Formula	Space group	Method	Result
Y3Rh8In	R3m	DFT (r2SCAN)	formation enthalpy -0.6 eV atom⁻¹
Ba4ZrAs4	P42/nmc	hybrid DFT (HSE06)	calculated band-gap energy 1.5 eV